Computed values

TM gives Y8O5N (C222) (remark: doubtful: it includes the strain energy of another functional's geometry) an enthalpy of formation of -2.38 eV/atom. PET-OMat-S (machine-learned potential) gives Ga$_2$Ba$_3$Ge$_2$ (Immm) an enthalpy of formation of -0.55 eV/atom. PET-OMat-S (machine-learned potential) gives CuPdBaSi (R3m) an enthalpy of formation of -0.46 eV/atom. DFT-PBEsol gives Ta$_3$S$_4$ (P6$_3$/m) an enthalpy of formation of -1.12 eV/atom. WC predicts that ordered MgHf$_{0.25}$Zr$_{0.75}$RhGa (P$\bar{4}$3m) (remark: doubtful: it includes the strain energy of another functional's geometry) has an enthalpy of formation of -0.56 eV/atom. DFT (LDA) gives Sn$_3$Ge$_2$Si (Cm) (remark: doubtful: it includes the strain energy of another functional's geometry) an enthalpy of formation of 0.06 eV/atom. DFT-PBEsol gives Pb$_5$Se$_5$S (C2/m) an enthalpy of formation of -0.38 eV/atom. PBEsol+SOC gives NiAs-type IrSn (P63/mmc) (remark: doubtful: it includes the strain energy of another functional's geometry) an enthalpy of formation of -0.24 eV/atom.